RPBE ΔSCF on r2SCAN+rVV10 geometries gives a surface Ru atom (bonded to O and 9 Ru, and to B of the adsorbate; 1.1 Å below the adsorbate-free surface's top heavy atom) beside intact adsorbed BH3 on Ru(0001)-(2×2) with 0.25 ML of O in hcp sites (coverage 0.99 per nm²) (remark: its lab check passed, but had no case like this; at best metastable, as a reacted form is lower) a core-level Ru 3d5/2 binding energy (from the Fermi level, calibrated to one measured line) of 279.95 eV and a core-level Ru 3d5/2 binding-energy shift (relative to the substrate's own line) of -0.05 eV.

ωB97M-V/SMD//B3LYP-D4 predicts that the second transition state in the aqueous cleavage of the Si-O bond of Si(OH)3-OB(OH)3⁻ (a cluster model of borosilicate glass) by water (3 further explicit waters, in pure water, associative path; at this point: 2 H transfers) has a Si-O Wiberg bond order (bond to the leaving group) of 0.53, an intrinsic atomic orbital charge on the central Si of 1.85 e and an intrinsic atomic orbital charge on the leaving O of -0.88 e.

r2SCAN with spin–orbit coupling + Boltzmann transport with a constant relaxation time gives rhombohedral KZrS₂ in R3̄m (r2SCAN structure) (remark: the same calculation in r2SCAN missed its lab check on Hall coefficients for a constant mean free path; the lattice has imaginary phonons at 295 K in one or more functionals; so anisotropic that a polycrystal's value can lie far from the mean) an ordinary weak-field Hall coefficient at 295 K (negative if electron-like) (field along a) of -4.20 ×10⁻¹⁰ m³/C, an ordinary weak-field Hall coefficient at 295 K (negative if electron-like) (field along c) of -2.94 ×10⁻¹⁰ m³/C and an ordinary weak-field Hall coefficient at 295 K (negative if electron-like) (averaged over directions) of -3.78 ×10⁻¹⁰ m³/C.

HSE06-D3(BJ)//r2SCAN+rVV10 with a CCSD(T) cluster correction gives the reaction Cl* + H* → HCl(g) (recombinative desorption) at neighbouring atoms of two dimers in one row (Si-Cl and Si-H) on otherwise H-covered Si(001)-2×1, with one Ge atom in the nearest like top site that isn't bonded to the site (2.36 nm² cell) (remark: r2SCAN+rVV10 missed its lab check on barriers; a lower path may exist; the saddle may be that of another motion) an activation barrier of 3.23 eV, a reverse barrier (from the adsorbed products) of 0.04 eV and an overall barrier (largest rise from any state to a later one, desorption included) of 3.23 eV.

r2SCAN ΔSCF on r2SCAN+rVV10 geometries gives a C atom (in C4H10AlO; bonded to 3 H and Al) of reacted AlMe2(OiPr) (split into C4H10AlO (on W) and CH3 (on W)) on W(110) (clean surface) (coverage 0.88 per nm²) (remark: not checked against measurements; other products may be lower; a charge-transfer final state, so the main line may lie higher) a core-level C 1s binding-energy shift (relative to C bonded to 3 H and Al in gaseous AlMe2(OiPr), after adding the adsorbate-free surface's work function) of -1.05 eV and a final-state (screening) part of the C 1s shift (relative to C bonded to 3 H and Al in gaseous AlMe2(OiPr), after adding the adsorbate-free surface's work function) of -1.99 eV.

CCSD(T)//ωB97X-D3(BJ) predicts that e + InCl₃ → Cl + InCl₂+ + 2e (dissociative ionization, gas phase) (remark: not checked against measurements) has a thermochemical threshold energy at 0 K of 11.80 eV.

r2SCAN+rVV10 predicts that the reaction Ta-N + HF → Ta-F + H-N of one molecule with one Ta-N bond in Ta₃N₅ glass (at one 2.07 Å bond picked as typical, with the attacked Ta bonded to 5 N, and the leaving N to 3 Ta at angles of 103° and 121° to the bond) (remark: this method missed its lab check on reaction energies; a learned potential made the glass; other bonds change too; the search is unsure in glasses with a metal; the molecule splits at another bond first; the attacked bond doesn't fully break) has a free energy of reaction (each gas at 1 bar, 25 °C) of -0.20 eV, a free energy of reaction (each gas at 1 bar, 400 °C) of 0.39 eV and a free energy of reaction (each gas at 1 bar, 900 °C) of 1.15 eV.

HSE06-D3(BJ)//r2SCAN+rVV10 with a CCSD(T) cluster correction predicts that the etch step (*O)Si(CH3)3 + H2O(g) → *OH + Si(CH3)3(OH)(g) (H2O breaking the last Si-O back bond) on single-silanol-terminated (101) surface of α-cristobalite SiO₂ with a hydroxyl density of 4.9 nm⁻² (1.63 nm² cell) (remark: not checked against measurements) has an adsorption energy before reaction (negative if bound) of -0.61 eV, a reaction energy (from the separated reactants to the separated products) of 0.54 eV, a reaction energy (from the separated reactants to the adsorbed products, before desorption) of -0.38 eV and a desorption energy of the gaseous product of 0.92 eV.

a mean-field microkinetic model on optB88-vdW//rev-vdW-DF2 (worse than guessing on published processes) predicts that thermal ALD of CoAl on the Al/Co termination of CoAl(110) with CoCp(CO)2 in the first half-cycle and AlH(CH₃)₂ in the second (doses: 10 Pa for 2 s then 100 Pa for 10 s, with 5 s purges) (remark: this model missed its lab check; the model has no sink for the precursor's carbon, so any that stays limits growth; no growth of CoAl, with solid C favoured; that may be false, as this functional puts deposition too far uphill; not yet steady) has a net Al growth per cycle (200 °C) of 0.019 atoms/nm², a net Co growth per cycle (200 °C) of 0.00 atoms/nm², a net Al growth per cycle (300 °C) of 0.011 atoms/nm², a net Co growth per cycle (300 °C) of 0.00 atoms/nm², a net Al growth per cycle (400 °C) of 0.051 atoms/nm² and a net Co growth per cycle (400 °C) of 0.00 atoms/nm².

DFT (r2SCAN) gives a Zn atom (bonded to 4 O; 2.84 Å from the defect) at an O vacancy (charge 0; the missing O was bonded to 1 In, 1 Ga and 2 Zn; nearest metals In at 1.7 Å, Ga at 1.7 Å, Zn at 2.4 Å, Zn at 2.8 Å and In at 3.6 Å) in InGaZnO₄ in the amorphous phase (remark: such values missed their lab check; a learned potential made the glass) a quadrupole coupling C_Q of ⁶⁷Zn of 27.1 MHz and a field-gradient asymmetry η of 0.79.

DFT (r2SCAN) predicts that a nitrogen–hydrogen defect pair (Nᵢ–Hᵢ) in GaN (charge 0, C1 symmetry, local vibrational mode: the 4th highest of 8, mainly a stretch of N-N) has a harmonic wavenumber of 1086 cm-1, a harmonic wavenumber (¹⁵N in place of ¹⁴N at the defect's N) of 1068 cm-1 and a harmonic wavenumber (¹⁵N in place of ¹⁴N at an N 1.02 Å from the defect's H) of 1068 cm-1.

DFT (r2SCAN) gives S-doped GaN (P63mc, 1.39% of N sites substituted, 6.1×10²⁰ cm⁻³) (periodic array of neutral dopants, at the undoped r2SCAN lattice, no spin-orbit coupling) (remark: not checked against measurements) a shift of the valence band edge on doping (aligned at the host's cores) of -0.023 eV, a spectral weight kept by the valence band edge of 99 %, a share of the valence band edge on S of 0.5 %, a shift of the conduction band edge on doping (aligned at the host's cores) of -0.009 eV, a spectral weight kept by the conduction band edge of 99 % and a share of the conduction band edge on S of 0.5 %.

rev-vdW-DF2//r2SCAN+rVV10 gives the reaction H(g) → H(surface) on H-covered Si(111) at 7.8 H atoms/nm², starting from the clean (2×2) reconstruction with adatoms and rest atoms (1.53 nm² cell) (remark: r2SCAN+rVV10 missed its lab check on metals; a rebuilt layer, which a real surface needn't reach) a mean reaction energy (from zero up to this coverage) of -3.25 eV.

r2SCAN with half a core hole predicts that an O atom (neighbours Zn at 1.92 Å (which has 4 O), In at 2.12 Å (5 O), In at 2.14 Å (6 O), In at 2.56 Å (6 O)) in amorphous multicomponent oxide with In, Ga and Zn cations in a mole ratio of 2:1:1 (defect-free, quenched sample 2, 1 eV broadening, energy scale calibrated to ZnO's measured peak) (remark: such values missed their lab check; a learned potential made the glass) has an onset of the O K-edge absorption (where the cross-section reaches 0.25 Mb) of 531.26 eV, a centroid of the O K-edge absorption (over 528 to 548 eV) of 538.44 eV, a peak energy of the O K-edge absorption (1st of 3 peaks) of 533.2 eV, a peak energy of the O K-edge absorption (2nd of 3 peaks) of 535.6 eV and a peak energy of the O K-edge absorption (3rd of 3 peaks) of 538.7 eV.

r2SCAN + a Boltzmann size-effect model gives tetragonal Pt₂CuIn in P4/mmm ((100) top surface, current along [001], single crystal with fully diffuse surfaces) (remark: not checked against measurements; its bulk resistivity comes from a calculation that missed its lab check) a square-wire resistivity at 295 K (5 nm wide) of 23.2 μΩ cm, a square-wire resistivity at 295 K (10 nm wide) of 14.4 μΩ cm and a square-wire resistivity at 295 K (20 nm wide) of 9.82 μΩ cm.

harmonic transition-state theory on optB88-vdW//rev-vdW-DF2 gives the reaction acac* → CH3C(O)CC(CH3)O* + H* on Al-terminated RuAl(100) (acac: acetylacetonate) (remark: the same calculation in rev-vdW-DF2 missed its lab check on barriers) a log10 of the forward rate constant in s⁻¹ (200 °C) of 4.3, a log10 of the forward rate constant in s⁻¹ (300 °C) of 6.1, a log10 of the forward rate constant in s⁻¹ (400 °C) of 7.4 and a log10 of the backward rate constant in s⁻¹ (300 °C, per site at unit coverages) of 3.8.